First-principles data

r²SCAN gives heavily Sn-doped Si₃Ge (P-4m2) with 3.12% substitution on the Ge sublattice (3.8×10²⁰ cm⁻³) (ordered alloy, periodically repeated neutral dopants, lattice constants fixed at the undoped r2SCAN values, no SOC) (remark: not checked against measurements) a VBM shift upon doping, with host-core alignment of 0.016 eV, a spectral weight retained by the valence band edge of 99 %, a VBM weight on Sn of 2.1 %, a dopant-induced CB edge shift (host-core reference) of -0.004 eV, an unfolded weight at the conduction band edge Ec of 100 % and a Sn-projected weight of the conduction-band edge of 1.4 %.
rev-vdW-DF2 predicts that MoO₂Cl₂ adsorbed on clean cubic TaN(100) (distorted) (associative (non-dissociative) adsorption at 0.65 nm⁻²) (remark: the same calculation in r2SCAN+rVV10 missed its lab check; the thin slab distorts; the surface is metastable, as it has a lower form) has an E_ads (negative for stable adsorption) of -5.84 eV.
scalar-relativistic Hartree-Fock predicts that a single gas-phase pair of neutral Ti and Ir atoms (ΔE = E_pair − ΣE_atom, lowest electronic state identified) (remark: not checked against measurements; lacks spin-orbit coupling, which matters here) has an interaction energy at a separation of 1 Å of 138.2 eV, an interaction energy at a separation of 1.1 Å of 83.87 eV, an interaction energy at a separation of 1.2 Å of 50.89 eV, an interaction energy at a separation of 1.3 Å of 30.65 eV, an interaction energy at a separation of 1.4 Å of 18.42 eV and an interaction energy at a separation of 1.5 Å of 11.23 eV.
harmonic transition-state theory on rev-vdW-DF2 predicts that the reaction SiHI2* → SiI2* + H* on Si-terminated MnP-type RhSi(011) (axes b < a < c) (remark: this method missed its lab check on barriers) has a log10(k1/s⁻¹), forward step, T = 200 °C of 10.2, a log10(k1/s⁻¹), forward step, T = 300 °C of 10.7, a log10(k1/s⁻¹), forward step, T = 400 °C of 11.2 and a log₁₀(k_−1/s⁻¹), reverse step, per site with θ = 1 for each reacting adsorbate, T = 300 °C of 8.8.
r²SCAN predicts that interstitial hydrogen in amorphous gallium zinc oxide (Ga:Zn = 1:5) (in charge state +1, bonded as H–O(Zn)3 with O–Zn distances 1.94, 2.05, 2.07 Å, next O 1.71 Å from H) (remark: a learned potential made the glass; this method's wavenumbers just missed their lab check) has a harmonic O–H bond-stretching wavenumber of 2980 cm⁻¹, an O-H bond length of 1.003 angstrom and a QTAIM charge of H of 0.63 e.
r²SCAN gives an O atom (bonded to 2 In and 3 Zn; 3.86 Å from the defect) at interstitial H (charge +1; as a hydroxyl; nearest metals Zn at 2.5 Å, In at 2.6 Å, Zn at 2.6 Å, Zn at 2.6 Å and Zn at 2.6 Å) in amorphous indium zinc oxide with an atomic In:Zn ratio of 1:3 (remark: such values missed their lab check; a learned potential made the glass) a ¹⁷O quadrupolar coupling constant C_Q of -1.78 MHz and an asymmetry ηQ of the quadrupole coupling tensor of 0.17.
RPBE gives Ti_Al at the Σ3 (112)[11̄0] STGB in CsCl-type RhAl (area per solute atom of 0.87 nm²) (remark: not checked against measurements) a Rice-Wang change in work of separation per solute atom, solute at its most stable site on either fracture surface (negative if embrittling) of -0.17 eV.
r²SCAN gives substitutional Cl at the O site in orthorhombic Hf₀.₅Zr₀.₅O₂ between TiN(111) electrodes with an excess of 5.6 O per nm² (at interface 2, 1.6 Å away from the last atomic plane of the electrode, bonded to 3×Ti and 1×Zr, 6.3×10¹³ cm⁻²) (remark: one site in one model; the oxide holds a little charge at the Fermi level; only its sign was checked against measurements) a Δφbn (positive if EWF rises) of -0.10 eV.
r2SCAN+rVV10 predicts that antipolar orthorhombic Pbca HfO₂ with a silicon cation fraction of 6.25% (in-plane cell vectors of the polar phase's (111) plane scaled by -1% biaxial strain, own orientation of lowest energy, one special quasi-random Hf₃₀Si₂O₆₄ cell) (remark: not checked against measurements) has an energy relative to the polar orthorhombic Pca2_1 film of 8.4 meV per formula unit.
r²SCAN gives an O atom (bonded to 2 Ga and 1 Zn; 3.15 Å from the defect) at interstitial H (charge -1; as a hydroxyl; nearest metals In at 2.5 Å, Zn at 2.5 Å, In at 2.9 Å, Zn at 3.0 Å and In at 3.2 Å) in amorphous In-Ga-Zn oxide (In:Ga:Zn = 2:2:1) (remark: not checked against measurements; a learned potential made the glass; metals trap two of the electrons, and in HSE06 such forms are almost never as stable as charge +1; includes a lasting rearrangement of the glass; without the cell's charged background, about 0.2 eV higher per unit of positive charge; with the core hole its sign may differ) an O 1s binding energy shift without final-state effects, relative to the O average in the defect-free film of -0.21 eV and an initial-state chemical shift of the O 1s XPS binding energy from the same atom's defect-free value of -0.38 eV.
DD-PBE0 gives F on O's site in amorphous In-Ga-Zn oxide (In:Ga:Zn = 4:1:1) (at an O site originally bonded to In at 2.12 Å, In at 2.15 Å, In at 2.17 Å, In at 2.20 Å, Fermi level at the conduction band minimum, against ½F2 and ½O2) (remark: a learned potential made the glass; not checked against measurements; one site in one model) a charged-state formation energy (q = +1) of -0.65 eV.
LDA gives Hf₀.₅Zr₀.₅O₂ in the tetragonal P42/nmc structure with La replacing 6.25% of the cations, charge-balanced by vacancies on 1.56% of the O sites (in-plane cell vectors of the polar phase's (111) plane scaled by -3% biaxial strain, own orientation of lowest energy, one special quasi-random Hf₁₅Zr₁₅La₂O₆₃ cell) (remark: the same calculation in r2SCAN+rVV10 missed its lab check; the tetragonal cell is distorted, and is tetragonal only on average; functionals disagree widely) a tr(ε^S)/3 (static, relative) of 84.3, a static permittivity normal to the film at fixed strain, with its fourfold axis at about 55° to the film's normal of 159.4, a minimum principal value of the static relative permittivity tensor at fixed strain of 18.2, a middle principal static relative permittivity at fixed strain of 27.7 and a largest principal static dielectric constant at fixed strain of 207.1.